Simulation summary

crystal & symmetry & system & theory & r2SCAN superconducting transition temperature at a doping of 0.05 holes per atom [K] & superconducting critical temperature T$_c$ at a hole doping of 0.05 per atom (anisotropic theory, r2SCAN) [K] & λ (r2SCAN, 0.05 holes/atom) & ω$_{log}$ (r2SCAN, 0.05 holes/atom) [meV] \\
\hline
orthorhombic KCuZrS$_3$ & Cmcm, No. 63 & carriers: holes, per-atom: 0.05 & DFT (r2SCAN) & 0.0 & 0.0 & 0.168 & 15.9 \\
tetragonal Cd$_3$ZnS$_4$ & I$\bar{4}$2m, No. 121 & carriers: holes, per-atom: 0.05 & DFT (r2SCAN) & 0.0 & 0.0 & 0.122 & 9.9 \\
tetragonal CdIn$_2$SnP$_4$ & I$\bar{4}$2m, No. 121 & carriers: holes, per-atom: 0.05 & DFT (r2SCAN) & 0.0 & 0.0 & 0.182 & 13.9 \\
triclinic Cu$_2$ZnSnTe$_3$Se & P1, No. 1 & carriers: holes, per-atom: 0.05 & DFT (r2SCAN) & 0.0 & 0.0 & 0.128 & 9.3 \\
monoclinic HfSe$_2$S & P2$_1$/m, No. 11 & carriers: holes, per-atom: 0.05 & DFT (r2SCAN) & 6.4 & 6.5 & 0.97 & 8.3 \\
LiZn2InTe4 & I-42m & carriers: holes, per-atom: 0.05 & DFT (r2SCAN) & 0.0 & 0.0 & 0.234 & 8.3 \\
tetragonal CdAs$_2$ & I4$_1$22, No. 98 & carriers: holes, per-atom: 0.05 & DFT (r2SCAN) & 0.0 & 0.0 & 0.29 & 10.3 \\
monoclinic Cu$_2$SnSeS$_2$ & Cc, No. 9 & carriers: holes, per-atom: 0.05 & DFT (r2SCAN) & 0.0 & 0.0 & 0.147 & 12.5 \\
tetragonal Cd$_2$ZnTe$_2$Se & I$\bar{4}$m2, No. 119 & carriers: holes, per-atom: 0.05 & DFT (r2SCAN) & 0.0 & 0.0 & 0.195 & 7.0 \\
orthorhombic Cu$_2$HgSiSeS$_3$ & Pmn2$_1$, No. 31 & carriers: holes, per-atom: 0.05 & DFT (r2SCAN) & 0.0 & 0.0 & 0.203 & 13.4 \\
Ag2BeSnTe4 & I-4 & carriers: holes, per-atom: 0.05 & DFT (r2SCAN) & 0.0 & 0.0 & 0.24 & 8.3 \\
rhombohedral InGaAsP & R3m, No. 160 & carriers: holes, per-atom: 0.05 & DFT (r2SCAN) & 0.0 & 0.0 & 0.208 & 16.7 \\